{"compound": "elementary step SiHI₂* + * → SiHI* + I* on Mo₅Si₃(110) with Si termination", "method": "rev-vdW-DF2", "Si-I bond length in the transition state (breaking bond) [Å]": 2.80, "TS imaginary mode frequency with a frozen slab (absolute value) [cm-1]": 40, "net atomic Bader charges summed over the adsorbate in the transition state [e]": -0.38, "ZPE difference between transition state and initial state [eV]": -0.02}